compound & symmetry & case & method & remark & E_vac − E_VBM [eV] \\
\hline
InAlSe3 & - & sheet & HISS & doubtful & 7.14 \\
IrAlF6(10-10) surface & R-3 & slab thickness = 7.1 Å & PBEsol & - & 6.76 \\
In2PAs(100) surface & Pca21 & slab thickness = 10.9 Å & HSE06 & - & 5.31 \\
SrCaZn2Si2(11-20) surface & P-3m1 & slab thickness = 8.4 Å & PBEsol & - & 3.20 \\